| compound | space group | method | result | experiment |
|---|---|---|---|---|
| RbPdCrF$_{6}$ | F$\bar{4}$3m, No. 216 | r²SCAN+U | crystallographic density D$_{x}$ 4.33 g/cc; energy above the convex hull of competing phases 41 meV/atom | - |
| NbF$_{3}$ | Ibam, No. 72 | DFT-r2SCAN | crystallographic density D$_{x}$ 3.58 g/cc; crystal binding energy relative to isolated atoms 5.22 eV per atom | NbF3 (Pm-3m): density = 4.02 g/cm³ |
| delafossite AgLuO$_{2}$ | - | DFT-PBE | crystallographic density D$_{x}$ 8.14 g/cc; energy above the convex hull of competing phases -8 meV/atom; crystal binding energy relative to isolated atoms 5.48 eV per atom | - |
| CoO2 | Pnnm | r²SCAN+U | crystallographic density D$_{x}$ 6.03 g/cc; electronic DOS g(E$_{F}$) 0.021 per eV per atom | - |
| Mn3Ir4 | Cmcm | DFT-r2SCAN | crystallographic density D$_{x}$ 16.17 g/cc; energy above the convex hull of competing phases 12 meV/atom; crystal binding energy relative to isolated atoms 5.85 eV per atom; electronic DOS g(E$_{F}$) 0.58 per eV per atom | - |
| NbMoF$_{8}$ | Cmmm, No. 65 | DFT-r2SCAN | crystallographic density D$_{x}$ 4.47 g/cc; energy above the convex hull of competing phases 117 meV/atom; crystal binding energy relative to isolated atoms 4.83 eV per atom | - |
| Ba$_{3}$Fe$_{2}$O$_{6}$ | I4/mmm, No. 139 | DFT-r2SCAN | crystallographic density D$_{x}$ 6.02 g/cc; energy above the convex hull of competing phases -31 meV/atom; crystal binding energy relative to isolated atoms 5.39 eV per atom | - |
| IrSi3P3 | Cmc21 | DFT-r2SCAN | crystallographic density D$_{x}$ 5.21 g/cc; crystal binding energy relative to isolated atoms 4.97 eV per atom | - |
| KCrF$_{3}$ | C2/m, No. 12 | DFT-PBE | crystallographic density D$_{x}$ 3.21 g/cc; energy above the convex hull of competing phases 114 meV/atom; crystal binding energy relative to isolated atoms 4.18 eV per atom | - |
| Li$_{2}$RhPb | P4/nmm, No. 129 | DFT-r2SCAN | crystallographic density D$_{x}$ 8.08 g/cc; energy above the convex hull of competing phases -9 meV/atom; crystal binding energy relative to isolated atoms 3.19 eV per atom; electronic DOS g(E$_{F}$) 0.45 per eV per atom | - |
| V2RuN | P63/mmc | DFT-r2SCAN | crystallographic density D$_{x}$ 8.10 g/cc; crystal binding energy relative to isolated atoms 5.91 eV per atom; electronic DOS g(E$_{F}$) 0.57 per eV per atom | - |
| Mn$_{3}$FeB$_{4}$ | Pm, No. 6 | DFT-r2SCAN | crystallographic density D$_{x}$ 6.62 g/cc; energy above the convex hull of competing phases 3 meV/atom; crystal binding energy relative to isolated atoms 5.31 eV per atom; electronic DOS g(E$_{F}$) 0.36 per eV per atom | - |